Computed values

[SevenNet-0+D3(BJ) (machine-learned potential)] Ba2CaTe3 (space group P-3m1): lowest optical phonon at the zone centre (negative if imaginary) = 53.20 cm⁻¹
[MACE-MPA-0 (machine-learned potential)] FeInPb (space group Ima2, No. 46): lowest optical phonon at the zone centre (negative if imaginary) = -46.27 cm⁻¹
[GGA-PBEsol] HfSi2Zr (space group P4/mmm, No. 123): lowest optical phonon at the zone centre (negative if imaginary) = 93.46 cm⁻¹
[PET-MAD-S 1.6 (machine-learned potential)] KLaI4 (space group P4/mmm): lowest optical phonon at the zone centre (negative if imaginary) = 26.30 cm⁻¹
[GGA-PBEsol] Co2Ir3Mo (space group C2/m, No. 12): lowest optical phonon at the zone centre (negative if imaginary) = 111.2 cm⁻¹
[PET-OMat-S (machine-learned potential)] Mg3Pt2Sn2 (space group R-3m, No. 166): lowest optical phonon at the zone centre (negative if imaginary) = 46.61 cm⁻¹
[PET-OMat-S (machine-learned potential)] ZrTa6Nb2 (space group P-3m1): lowest optical phonon at the zone centre (negative if imaginary) = 54.97 cm⁻¹
[GGA-PBEsol] CuNb2Sb3 (space group P-4m2, No. 115): lowest optical phonon at the zone centre (negative if imaginary) = 91.66 cm⁻¹
[GGA-PBEsol] RbSe4TlY2 (space group P-6m2, No. 187): lowest optical phonon at the zone centre (negative if imaginary) = 37.99 cm⁻¹
[GGA-PBEsol] SbTlF6 (space group R-3): lowest optical phonon at the zone centre (negative if imaginary) = 50.05 cm⁻¹, mean electronic relative permittivity = 2.231, long-wavelength refractive index (mean over directions) = 1.494, birefringence (extraordinary less ordinary index) = 0.030
[MACE-MPA-0 (machine-learned potential)] BaBiCaO6Sn (space group F-43m, No. 216): lowest optical phonon at the zone centre (negative if imaginary) = -204.2 cm⁻¹
[rVV10] C2Cl4N3P (space group Cmcm, No. 63), at 2 GPa: lowest optical phonon at the zone centre (negative if imaginary) = 43.27 cm⁻¹
[PET-OMat-S (machine-learned potential)] CaZrSO6 (space group P312): lowest optical phonon at the zone centre (negative if imaginary) = 55.28 cm⁻¹
[MACE-MPA-0 (machine-learned potential)] CoCu4In (space group Pm, No. 6): lowest optical phonon at the zone centre (negative if imaginary) = 49.03 cm⁻¹
[GGA-PBEsol] Au3Ca2Cd2Pd (space group P3m1, No. 156): lowest optical phonon at the zone centre (negative if imaginary) = 49.19 cm⁻¹
[rVV10] C4H3BrN2 (space group P2_1/c, No. 14), at 1 GPa: lowest optical phonon at the zone centre (negative if imaginary) = 27.21 cm⁻¹